{"formula": "Ni2Si (dinickel silicide)", "sg": "Pnma", "xc": "r²SCAN", "remark": "not checked against measurements", "bulk ballistic conductance per area at 300 K (along [100]) [×10¹⁵ S/m²]": 0.680}
{"formula": "AlH(CH3)Cl adspecies on the Al termination of CuAl2(001) (theta phase)", "xc": "rev-vdW-DF2", "zero-point energy change on adsorption [eV]": 0.04, "work function change on adsorption (one adsorbate per 1.46 nm²) [eV]": 0.04, "highest harmonic wavenumber of the adsorbate [cm-1]": 3017}
{"formula": "reaction Al(C2H5)2(acac)* → Al(C2H5)(acac)* + C2H5* on Al/Rh-terminated RhAl(110)", "case": "acac: acetylacetonate", "xc": "optB88-vdW//rev-vdW-DF2", "remark": "the same calculation in rev-vdW-DF2 missed its lab check; DFT didn't follow the whole path", "activation barrier from the adsorbed reactant [eV]": 0.43, "energy of the transition state relative to the gas-phase reactant [eV]": -1.26}
{"formula": "decomposition SiF2I2* → SiF2I* + I* over Si-terminated IrSi(011), indexed with b < a < c", "xc": "r²SCAN+rVV10//rev-vdW-DF2", "remark": "the same calculation in rev-vdW-DF2 missed its lab check", "activation barrier from the adsorbed reactant [eV]": 0.29, "energy of the transition state relative to the gas-phase reactant [eV]": -0.42}